antipolar Pbca phase of ZrO2 with Mg and Ta substituted on 6.25% and 12.5% of the cation sites, respectively, stress-free, one quasi-random Zr26Ta4Mg2O64 cell
functional: LDA
remark: not checked against measurements
shortest edge of the pseudocubic cell: 4.959 Å
middle edge of the pseudocubic cell: 5.009 Å
longest edge of the pseudocubic cell: 5.183 Å

2H-tungsten(IV) selenide, complex formed by Mo incorporated on the W sublattice and P incorporated on the Se sublattice, 2H polytype, at the measured lattice, charge 0, Cs symmetry, local vibrational mode: the highest of 3, mainly a stretch of Mo-P
functional: HSE06
harmonic wavenumber: 374 cm-1

α-cristobalite SiO2(101) with 4.9 single silanols per nm², band of the O-H stretch of OH bonded to Si (one mode per cell) at the reacting site after the step O-SiMe3* + AlCl3 → O-AlCl2* + SiMe3Cl (earlier: SiMe3(NMe2) binds at O-H and loses NMe2 as HNMe2), 1.6 nm² cell
functional: rev-vdW-DF2
remark: not checked against measurements; the product may have lower forms
infrared intensity (per cell, field normal to the surface): 7.4 km/mol

aqueous acid etch step on an oxidized Ti nitride surface (cluster TiF3-NH2, Ti-N bond hydrolyzed with H3O⁺), 3 further explicit waters, etchant at 1 mol/L, hydrolysis
functional: r2SCAN-D4/SMD//B3LYP-D4
remark: this method missed its lab check; includes the metal's uptake of water; the metal may hold too few waters
Gibbs energy of the reactant complex relative to the separated reactants (25 °C): -93.8 kJ/mol
Gibbs energy of the transition state relative to the separated reactants (Ti-N breaks, 25 °C): -29.4 kJ/mol
Gibbs energy of the product complex relative to the separated reactants (25 °C): -126.5 kJ/mol